First-principles data

| Formula | Space group | Functional | Mean distance from the Ge site to its 3 nearest neighbours [Å] |
|---|---|---|---|
| Zn4Ca2SrBaGe4 | #12 | r2SCAN | 2.496 |